Computed values

At the r²SCAN+rVV10 level, a superlattice of alternating (110) layers of perovskite SrTiO3 and SrHfO3 (1/1 cation-layer sequence, zero stress, sp. gr. P21) (remark: not checked against measurements) shows a largest displacement of O from its ideal site of 0.33 Å.
According to r²SCAN+rVV10, anatase TiO2 with 1 Sc for Ti and 1 Ta for Ti in 16 formula units (lowest arrangement found, stress-free, space group Pmm2) (remark: not checked against measurements) has a largest displacement of O from its ideal site of 0.15 Å.